{"formula": "Mo thermal ALD on Mo(110) with MoO₂Br₂ as the precursor and SiH(CH₃)₃ as the co-reactant", "case": "doses: 10 Pa for 2 s then 100 Pa for 10 s, with 5 s purges", "xc": "a mean-field microkinetic model on r2SCAN+rVV10//rev-vdW-DF2 (worse than guessing on published processes)", "remark": "this model missed its lab check; some by-products' volatility is assumed; saturation is unsure, as dense layers rebuild the surface; no growth of Mo, with solid C favoured; that may be false, as this functional puts deposition too far uphill", "net GPC (Mo, 200 °C) [atoms/nm²]": 0.00, "net GPC (Mo, 300 °C) [atoms/nm²]": 0.00}